{"compound": "Ce3AlCrS7", "space_group": "P63", "method": "r2SCAN", "closest Al–S contact distance [Å]": 2.22, "closest Cr–S contact distance [Å]": 2.52, "closest Ce–S contact distance [Å]": 2.86}
{"compound": "hexagonal Ti6ZnSn", "space_group": "P-6m2, #187", "method": "r2SCAN", "shortest Ti–Ti distance [Å]": 2.86, "closest Ti–Zn contact distance [Å]": 2.88, "closest Ti–Sn contact distance [Å]": 2.89}
{"compound": "orthorhombic MnPt6Cu5", "space_group": "Cmmm, #65", "method": "r2SCAN", "closest Pt–Cu contact distance [Å]": 2.63, "closest Mn–Pt contact distance [Å]": 2.65}
{"compound": "Na4CaSi2Te6", "space_group": "C2", "method": "r2SCAN+rVV10", "shortest Si–Si distance [Å]": 2.34, "closest Si–Te contact distance [Å]": 2.51, "closest Na–Te contact distance [Å]": 3.17, "closest Ca–Te contact distance [Å]": 3.18}
{"compound": "monoclinic Tl6I3ClF2", "space_group": "C2/m, #12", "method": "r2SCAN+rVV10", "closest Tl–F contact distance [Å]": 2.77, "closest Tl–Cl contact distance [Å]": 3.10, "closest Tl–I contact distance [Å]": 3.31}
{"compound": "Pu2BrCl3", "space_group": "C2/m", "method": "r2SCAN+U", "closest Pu–Cl contact distance [Å]": 2.87, "closest Pu–Br contact distance [Å]": 3.05}
{"compound": "Ca3IBr5", "space_group": "Cmmm", "method": "r2SCAN+rVV10", "closest Ca–Br contact distance [Å]": 2.86, "closest Ca–I contact distance [Å]": 3.06}
{"compound": "monoclinic AgBiAuTe3", "space_group": "P2_1/m, #11", "method": "r2SCAN+rVV10", "closest Au–Te contact distance [Å]": 2.68, "closest Ag–Te contact distance [Å]": 2.83, "closest Bi–Te contact distance [Å]": 2.97}
{"compound": "tetragonal Cu2ZnInSe4", "space_group": "I-42m, #121", "method": "r2SCAN", "closest Cu–Se contact distance [Å]": 2.40, "closest Zn–Se contact distance [Å]": 2.45, "closest In–Se contact distance [Å]": 2.60}
{"compound": "tetragonal TiRuPtGa", "space_group": "I-4m2, #119", "method": "r2SCAN", "closest Ru–Ga contact distance [Å]": 2.67, "closest Ti–Pt contact distance [Å]": 2.67, "closest Ti–Ru contact distance [Å]": 2.67}
{"compound": "orthorhombic CaYCuSeS2", "space_group": "Cmcm, #63", "method": "r2SCAN", "closest Cu–S contact distance [Å]": 2.30, "closest Cu–Se contact distance [Å]": 2.47, "closest Y–S contact distance [Å]": 2.73, "closest Ca–S contact distance [Å]": 2.93}
{"compound": "triclinic Te2S3Cl", "space_group": "P-1, #2", "method": "r2SCAN+rVV10", "shortest S–S distance [Å]": 2.10, "closest Te–S contact distance [Å]": 2.44, "closest Te–Cl contact distance [Å]": 2.75}
{"compound": "tetragonal LiUF5", "space_group": "I4_1/a, #88", "method": "r2SCAN+U", "closest Li–F contact distance [Å]": 1.89, "closest U–F contact distance [Å]": 2.24}
{"compound": "cubic Ni7Pt", "space_group": "Fm-3m, #225", "method": "r2SCAN", "shortest Ni–Ni distance [Å]": 2.52, "closest Ni–Pt contact distance [Å]": 2.52}
{"compound": "C12H2Cl2N8O14", "space_group": "P21/c", "method": "r2SCAN+rVV10", "closest H–O contact distance [Å]": 1.00, "closest O–N contact distance [Å]": 1.21, "shortest N–N distance [Å]": 1.28, "closest C–O contact distance [Å]": 1.31, "closest C–N contact distance [Å]": 1.37, "shortest C–C distance [Å]": 1.38}
{"compound": "rhombohedral PbZn(SO4)2", "space_group": "R-3, #148", "method": "r2SCAN", "closest S–O contact distance [Å]": 1.48, "closest Zn–O contact distance [Å]": 2.09, "closest Pb–O contact distance [Å]": 2.80}
{"compound": "trigonal Hg2NbF6", "space_group": "P-31m, #162", "method": "r2SCAN+rVV10", "closest Nb–F contact distance [Å]": 1.91, "shortest Hg–Hg distance [Å]": 2.83}
{"compound": "tetragonal TlCuCl2F", "space_group": "I4/mcm, #140", "method": "r2SCAN", "closest Cu–F contact distance [Å]": 1.92, "closest Cu–Cl contact distance [Å]": 2.25, "closest Tl–Cl contact distance [Å]": 3.27}
{"compound": "orthorhombic chromium monoboride", "method": "r2SCAN", "shortest B–B distance [Å]": 1.77, "closest Cr–B contact distance [Å]": 2.15}
{"compound": "BaIr2Ge2", "space_group": "Fddd", "method": "r2SCAN", "closest Ir–Ge contact distance [Å]": 2.43, "closest Ba–Ge contact distance [Å]": 3.35}
{"compound": "NiPd7Pt4", "space_group": "P-3m1", "method": "r2SCAN", "closest Ni–Pd contact distance [Å]": 2.57, "shortest Pd–Pd distance [Å]": 2.75, "shortest Pt–Pt distance [Å]": 2.75}
{"compound": "K2PmDyS4", "space_group": "P2/m", "method": "r2SCAN+rVV10", "closest Dy–S contact distance [Å]": 2.76, "closest Pm–S contact distance [Å]": 2.82, "closest K–S contact distance [Å]": 3.15}
{"compound": "NaEuCoH6", "space_group": "F-43m", "method": "r2SCAN", "closest Co–H contact distance [Å]": 1.55, "closest Eu–H contact distance [Å]": 2.52, "closest Na–H contact distance [Å]": 2.52}
{"compound": "tetragonal CoIrPt", "space_group": "I4mm, #107", "method": "r2SCAN", "closest Co–Ir contact distance [Å]": 2.57, "closest Co–Pt contact distance [Å]": 2.65}
{"compound": "tetragonal MoPt2Zn", "space_group": "P4/mmm, #123", "method": "r2SCAN", "closest Pt–Zn contact distance [Å]": 2.71, "closest Mo–Pt contact distance [Å]": 2.77}
{"compound": "monoclinic LaZn9Ga3", "space_group": "C2/m, #12", "method": "r2SCAN", "shortest Zn–Zn distance [Å]": 2.48, "closest Zn–Ga contact distance [Å]": 2.60, "closest La–Zn contact distance [Å]": 3.19}
{"compound": "cubic ScCo4Cu", "space_group": "F-43m, #216", "method": "r2SCAN", "shortest Co–Co distance [Å]": 2.38, "closest Co–Cu contact distance [Å]": 2.79, "closest Sc–Co contact distance [Å]": 2.79}
{"compound": "Li5BrO6", "space_group": "C2/m", "method": "r2SCAN", "closest Br–O contact distance [Å]": 1.78, "closest Li–O contact distance [Å]": 2.01}
{"compound": "tetragonal MgGa2Sn2", "space_group": "P4/mbm, #127", "method": "r2SCAN", "shortest Ga–Ga distance [Å]": 2.56, "closest Ga–Sn contact distance [Å]": 2.88, "closest Mg–Ga contact distance [Å]": 2.92}
{"compound": "rhombohedral AgGa", "space_group": "R-3m, #166", "method": "r2SCAN", "closest Ag–Ga contact distance [Å]": 2.78}
{"compound": "monoclinic K2ZrRe2N6", "space_group": "C2/m, #12", "method": "r2SCAN", "closest Re–N contact distance [Å]": 1.76, "closest Zr–N contact distance [Å]": 2.19, "closest K–N contact distance [Å]": 3.04}
{"compound": "Cs2TlWCl6", "space_group": "Fm-3m", "method": "r2SCAN+U+rVV10", "closest W–Cl contact distance [Å]": 2.46, "closest Tl–Cl contact distance [Å]": 2.98, "closest Cs–Cl contact distance [Å]": 3.85}